Compound  Symmetry  Case  Method  Remark  Result
beta-SiC  -  substitutional manganese impurity at the silicon site, 3C polytype, charge 0, spin 3/2, about Cs symmetry, nucleus: Si with 4 C at 1.88 to 1.89 Å, 3.08 Å from the atom with the most spin, mean of 2 alike  HSE06 hybrid DFT  -  net unpaired spin inside the atomic Voronoi polyhedron 0.007 electrons; spin-up minus spin-down s occupation in the atom's PAW sphere 0.003 electrons; Np↑ − Np↓ in the atom's PAW sphere 0.005 electrons; atomic d spin population ρd (PAW sphere) -0.002 electrons
cubic Y2O3  Ia-3, #206  complex formed by a substitutional calcium impurity at the yttrium site and a substitutional nitrogen impurity at the oxygen site, charge +1, spin 1/2, on the Y site with 6 O at a mean 2.28 Å, about C1 symmetry, nucleus: Y with 5 O at 2.21 to 2.33 Å and 1 N at 2.61 Å, 2.61 Å from the atom with the most spin  PBEsol on HSE06 geometries  -  net unpaired spin inside the atomic Voronoi polyhedron 0.018 electrons
ordered Hf0.5Zr0.5O2  Pc, #7  complex formed by a substitutional carbon impurity at the oxygen site and a substitutional tantalum impurity at the hafnium site, polar orthorhombic phase, Hf and Zr in alternate (001) planes, charge 0, spin 1/2, on the O site with 2 Hf and 1 Zr at a mean 2.11 Å, about C1 symmetry, nucleus: Zr with 6 O at 2.04 to 2.30 Å and 1 C at 2.26 Å, 2.26 Å from the atom with the most spin  HSE06 hybrid DFT  this charge is never the stable one  net unpaired spin inside the atomic Voronoi polyhedron 0.007 electrons; spin-up minus spin-down s occupation in the atom's PAW sphere -0.001 electrons; atomic d spin population ρd (PAW sphere) 0.001 electrons; Nf↑ − Nf↓ in the atom's PAW sphere 0.001 electrons
diamond-cubic Ge  Fd-3m  Ga on Ge's site next to S on Ge's site, at the measured lattice, charge 0, spin 1/2, about C3v symmetry, nucleus: Ge with 4 Ge at 2.45 Å, 6.11 Å from the atom with the most spin, mean of 6 alike  DD-PBE0 on HSE06 geometries  the cell is far too small for this state; sensitive to the k-mesh  net unpaired spin inside the atomic Voronoi polyhedron 0.012 electrons
ZnO (zinc oxide)  -  substitutional molybdenum impurity at the zinc site, charge +2, spin 1, about C3v symmetry, nucleus: Mo with 5 O at 1.91 to 2.19 Å, part of the defect and with the most spin  PBEsol on HSE06 geometries  -  net unpaired spin inside the atomic Voronoi polyhedron 1.499 electrons
anatase TiO2  -  substitutional cobalt impurity at the titanium site, charge 0, spin 1/2, about C2v symmetry, nucleus: Ti with 6 O at 1.94 to 1.96 Å, 3.74 Å from the atom with the most spin, mean of 2 alike  PBEsol on HSE06 geometries  a lower, rearranged state exists  net unpaired spin inside the atomic Voronoi polyhedron 0.004 electrons
HfSiO4  I41/amd  N on O's site next to P on Si's site, charge -1, spin 1/2, about C1 symmetry, nucleus: Si with 4 O at 1.61 to 1.63 Å, 3.65 Å from the atom with the most spin  PBEsol on HSE06 geometries  this charge is never the stable one; not a gapped ground state in this method  net unpaired spin inside the atomic Voronoi polyhedron 0.007 electrons
Si  -  interstitial chlorine, charge 0, spin 1/2, about C2 symmetry, nucleus: Si with 4 Si at 2.30 to 2.38 Å, 2.37 Å from the atom with the most spin, mean of 2 alike  r²SCAN on HSE06 geometries  the cell is far too small for this state; sensitive to the k-mesh  net unpaired spin inside the atomic Voronoi polyhedron 0.019 electrons
HfO2 (hafnium oxide)  Pca2_1, #29  complex formed by a substitutional aluminum impurity at the hafnium site and a substitutional titanium impurity at the hafnium site, charge 0, spin 1/2, about C1 symmetry, nucleus: Hf with 7 O at 2.02 to 2.26 Å, 2.23 Å from the atom with the most spin  r²SCAN on HSE06 geometries  a lower, rearranged state exists; the electron may be partly the host's own  net unpaired spin inside the atomic Voronoi polyhedron -0.007 electrons
α-Al2O3  -  substitutional cobalt impurity at the aluminum site, charge +1, spin 1/2, about C3 symmetry, nucleus: Al with 6 O at 1.84 to 1.98 Å, 2.8 Å from the atom with the most spin, mean of 3 alike  DD-PBE0 on HSE06 geometries  -  net unpaired spin inside the atomic Voronoi polyhedron 0.001 electrons
α-quartz SiO2  P3_221, #154  complex formed by a substitutional carbon impurity at the silicon site and a substitutional zirconium impurity at the silicon site, charge +1, spin 1/2, about C1 symmetry, nucleus: Si with 4 O at 1.61 to 1.62 Å, 3.91 Å from the atom with the most spin  PBEsol on HSE06 geometries  -  net unpaired spin inside the atomic Voronoi polyhedron 0.000 electrons
β-Si3N4  -  substitutional selenium impurity at the nitrogen site, charge -2, spin 1/2, on the N site with 3 Si at a mean 1.74 Å, about C1 symmetry, nucleus: Si with 4 N at 1.71 to 1.74 Å, 3.02 Å from the atom with the most spin  DD-PBE0 on HSE06 geometries  this charge is never the stable one  net unpaired spin inside the atomic Voronoi polyhedron 0.017 electrons
hexagonal La2O3  P-3m1  Sc on La's site, charge -1, spin 1/2, about Cs symmetry, nucleus: La with 7 O at 2.36 to 2.87 Å, 3.8 Å from the atom with the most spin, mean of 2 alike  DD-PBE0 on HSE06 geometries  the cell is far too small for this state  net unpaired spin inside the atomic Voronoi polyhedron 0.061 electrons
zinc blende Si0.5Ge0.5  -  substitutional mercury impurity at the silicon site, an ordered alloy, charge +1, spin 3/2, about Td symmetry, nucleus: Si with 4 Ge at 2.38 to 2.40 Å, 3.96 Å from the atom with the most spin, mean of 12 alike  HSE06 hybrid DFT  the ground state is unsure; probably depends on the cell's size; sensitive to the k-mesh  net unpaired spin inside the atomic Voronoi polyhedron 0.036 electrons; Np↑ − Np↓ in the atom's PAW sphere 0.012 electrons; atomic d spin population ρd (PAW sphere) 0.003 electrons
sinoite (Si2N2O)  -  substitutional manganese impurity at the silicon site, charge -2, spin 5/2, about C1 symmetry, nucleus: Si with 1 O at 1.56 Å and 3 N at 1.75 Å, 3.13 Å from the atom with the most spin  DD-PBE0 on HSE06 geometries  -  net unpaired spin inside the atomic Voronoi polyhedron 0.011 electrons
zinc-blende GaP  F-43m  O on P's site next to interstitial H, charge +1, spin 1/2, about Cs symmetry, nucleus: P with 4 Ga at 2.34 to 2.36 Å, 2.34 Å from the atom with the most spin  r²SCAN on HSE06 geometries  this charge is never the stable one  net unpaired spin inside the atomic Voronoi polyhedron 0.043 electrons
AlN (aluminum nitride)  -  substitutional tungsten impurity at the aluminum site, charge -1, spin 2, about Cs symmetry, nucleus: Al with 4 N at 1.85 to 1.90 Å, 3.17 Å from the atom with the most spin, mean of 2 alike  HSE06 hybrid DFT  sensitive to the k-mesh  net unpaired spin inside the atomic Voronoi polyhedron 0.025 electrons; spin-up minus spin-down s occupation in the atom's PAW sphere 0.003 electrons; Np↑ − Np↓ in the atom's PAW sphere 0.006 electrons; atomic d spin population ρd (PAW sphere) 0.004 electrons
monoclinic ZrO2  P2_1/c, #14  substitutional nickel impurity at the zirconium site, charge +2, spin 1, about C1 symmetry, nucleus: Zr with 7 O at 2.03 to 2.38 Å, 2.38 Å from the atom with the most spin  HSE06 hybrid DFT  a lower, rearranged state exists  net unpaired spin inside the atomic Voronoi polyhedron -0.020 electrons; spin-up minus spin-down s occupation in the atom's PAW sphere -0.004 electrons; Np↑ − Np↓ in the atom's PAW sphere -0.001 electrons; atomic d spin population ρd (PAW sphere) -0.014 electrons
rutile SnO2  -  complex formed by a substitutional nitrogen impurity at the oxygen site and a substitutional antimony impurity at the tin site, charge +1, spin 1/2, about Cs symmetry, nucleus: Sn with 5 O at 2.02 to 2.07 Å and 1 N at 2.14 Å, 2.14 Å from the atom with the most spin  r²SCAN on HSE06 geometries  -  net unpaired spin inside the atomic Voronoi polyhedron -0.006 electrons
argutite (GeO2)  -  substitutional yttrium impurity at the germanium site, charge 0, spin 1/2, about Cs symmetry, nucleus: Y with 8 O at 2.05 to 3.02 Å, part of the defect, 2.3 Å from the atom with the most spin  PBEsol on HSE06 geometries  -  net unpaired spin inside the atomic Voronoi polyhedron -0.004 electrons
GaN (gallium nitride)  -  complex formed by a substitutional manganese impurity at the gallium site and a substitutional scandium impurity at the gallium site, charge +1, spin 3/2, about Cs symmetry, nucleus: Sc with 4 N at 2.04 to 2.12 Å, part of the defect, 3.16 Å from the atom with the most spin  PBEsol on HSE06 geometries  -  net unpaired spin inside the atomic Voronoi polyhedron 0.016 electrons
antiferrodistortive TiSrO3  -  complex formed by a substitutional aluminum impurity at the titanium site and a substitutional fluorine impurity at the oxygen site, charge +1, spin 1/2, on the O site with 4 Sr and 2 Ti at a mean 2.49 Å, about C1 symmetry, nucleus: F with 1 Al at 2.00 Å, 1 Ti at 2.20 Å and 2 Sr at 2.64 to 2.72 Å, part of the defect, 2.64 Å from the atom with the most spin  HSE06 hybrid DFT  some of the distortion may be the host's own  net unpaired spin inside the atomic Voronoi polyhedron -0.003 electrons; Np↑ − Np↓ in the atom's PAW sphere -0.001 electrons
beta-Ga2O3  -  complex formed by a substitutional hafnium impurity at the gallium site and a gallium vacancy, charge -1, spin 1/2, on the Ga site with 4 O at a mean 1.84 Å and the Ga site with 4 O at a mean 1.84 Å, about Cs symmetry, nucleus: Hf with 6 O at 2.04 to 2.08 Å, part of the defect, 3.74 Å from the atom with the most spin  PBEsol on HSE06 geometries  this charge is never the stable one  net unpaired spin inside the atomic Voronoi polyhedron -0.001 electrons
InP (indium phosphide)  -  substitutional iron impurity at the indium site, charge -1, spin 2, about D2d symmetry, nucleus: P with 4 In at 2.56 to 2.57 Å, 6.42 Å from the atom with the most spin, mean of 8 alike  PBEsol on HSE06 geometries  a mean over unlike nuclei or directions; another electronic state than HSE06's  net unpaired spin inside the atomic Voronoi polyhedron 0.011 electrons
hexagonal BN  -  complex formed by a substitutional silicon impurity at the boron site and a nitrogen vacancy, at the measured lattice, charge +1, spin 1/2, about C2 symmetry, nucleus: Si with 2 N at 1.71 Å, part of the defect, 2.21 Å from the atom with the most spin  DD-PBE0 on HSE06 geometries  -  net unpaired spin inside the atomic Voronoi polyhedron 0.168 electrons